First-principles data

compound	space group	case	theory	isotropic ¹³C hyperfine coupling a [MHz]	axial ¹³C hyperfine coupling b (A∥ = a + 2b) [MHz]	net spin on the atom (in its Voronoi cell) [electrons]
diamond (carbon)	-	substitutional scandium atom (Sc_C), charge 0, spin 1/2, about Cs symmetry, nucleus: C with 3 C at 1.46 to 1.51 Å and 1 Sc at 1.86 Å, with the most spin, mean of 2 alike	DD-PBE0 on HSE06 geometries	39.7	38.9	0.301
4H-silicon carbide	P6_3mc, #186	selenium substitutional on carbon (Se_C), 4H polytype, charge +1, spin 1/2, on the hexagonal site of C, about Cs symmetry, nucleus: C with 4 Si at 1.84 to 1.89 Å, 1.84 Å from the atom with the most spin	DD-PBE0 on HSE06 geometries	49.4	0.86	0.028